DFT results

1. Al3PNSb (space group P3m1): PET-OMAD-S (machine-learned potential) lowest zone-center optical phonon frequency (negative if imaginary) 42.54 cm^-1
2. CuTiZr2 (space group P4/mmm): HISS lowest zone-center optical phonon frequency (negative if imaginary) 127.2 cm^-1